DFT results

Crystal  Symmetry  Case  Method  Result
luzonite Ga3AlAs4  P-43m  Na on Al's site, an ordered alloy  r2SCAN  QTAIM charge of the Na atom with the defect in the 0 charge state 0.79 e; QTAIM charge of the Na atom with the defect in the -2 charge state 0.78 e
ZrSiO4  I41/amd  Na on Zr's site  r2SCAN  QTAIM charge of the Na atom with the defect in the +1 charge state 0.88 e; QTAIM charge of the Na atom with the defect in the -1 charge state 0.88 e; QTAIM charge of the Na atom with the defect in the -3 charge state 0.88 e